Simulation summary

When Pb2SnTiO6 (I4mm) is calculated with SevenNet-0 (machine-learned potential), the energy of formation is -1.87 eV per atom.
We ran r²SCAN on cubic MgPbHfTiO₆ (F4̄3m) and found that its energy of formation is -2.76 eV per atom.
When rhombohedral ordered LiGa₀.₅Al₀.₅Ge (R3m) is calculated with PBEsol (remark: doubtful: it includes the strain energy of another functional's geometry), the energy of formation is -0.29 eV per atom.
When hexagonal BaTaS₃ (P6₃/mmc) is calculated with revPBE, the energy of formation is -1.59 eV per atom.
When Hf2ZrSnO8 (I-42m) is calculated with r²SCAN, the energy of formation is -3.24 eV per atom.
We ran PBE+U on monoclinic Sr₂VOF₆ (Cc) and found that its energy of formation is -3.68 eV per atom.
When rhombohedral Hf₂Si₃C₅ (R3m) is calculated with rev-vdW-DF2, the energy of formation is 0.38 eV per atom.
When orthorhombic La₂NiO₄ (Cmce) is calculated with PBE (remark: not the ground state), the energy of formation is -2.62 eV per atom.
We ran MACE-MPA-0 (machine-learned potential) on monoclinic VMoCl₄ (P2/m) (remark: doubtful: it includes the strain energy of another functional's geometry) and found that its energy of formation is -0.86 eV per atom.
When cubic MnFeCoSi (F4̄3m) is calculated with LDA, the energy of formation is -0.36 eV per atom.
We ran r²SCAN on trigonal Ti₄In₂NO (P3̄m1) and found that its energy of formation is -1.33 eV per atom.
We ran PET-OMat-S (machine-learned potential) on monoclinic ordered TaSe₁.₂₅S₀.₇₅ (Cm) (remark: doubtful: it includes the strain energy of another functional's geometry) and found that its energy of formation is -0.90 eV per atom.
We ran SevenNet-0 (machine-learned potential) on rhombohedral Ga₂ScAlO₆ (R3) (ordered R3 structure with 12% unlike-atom pairs) and found that its energy of formation is -2.55 eV per atom.
We ran LDA on orthorhombic Sr₂ScNbO₆ (Amm2) and found that its energy of formation is -3.49 eV per atom.
We ran WC on In2Ga2SeTe3 (Fmm2) (remark: doubtful: it includes the strain energy of another functional's geometry) and found that its energy of formation is -0.31 eV per atom.
We ran RPBE on tetragonal HfNbO₄ (P4̄m2) and found that its energy of formation is -2.75 eV per atom.
We ran PBE on LaMgGa (P-6m2) (remark: doubtful: it includes the strain energy of another functional's geometry) and found that its energy of formation is -0.36 eV per atom.
We ran PBEsol on L12 MnPd₃ and found that its energy of formation is -0.17 eV per atom.
We ran SCAN on trigonal MoSSe (P3m1) (remark: doubtful: it includes the strain energy of another functional's geometry) and found that its energy of formation is -0.80 eV per atom.
We ran PBE on cubic GeCO₄ (F4̄3m) and found that its energy of formation is -0.98 eV per atom.
We ran PBE on Co2AgCu (P-6m2) and found that its energy of formation is 0.33 eV per atom.
We ran PBEsol on orthorhombic In₂B₂N₃P (Amm2) and found that its energy of formation is 0.16 eV per atom.
We ran SevenNet-0 (machine-learned potential) on an isolated sheet of WTiTe₄ and found that its energy of formation is -0.46 eV per atom.
We ran PBEsol on Hf2InC MAX phase (P63/mmc) and found that its energy of formation is -0.78 eV per atom.